180° polarization domain wall on (21-30) in wurtzite-structure ZnO, an IDB* broken by a kink at every 2.5 cells, which steps forward by shifting these kinks along, with both directions across the polar axis strained by -3% | r2SCAN+rVV10 | mean bond distance around Zn atoms in the domain interior 1.948 angstrom | ⟨d(Zn)⟩ at the DW 1.943 angstrom | avg. Zn bond length, DW migration TS 1.941 angstrom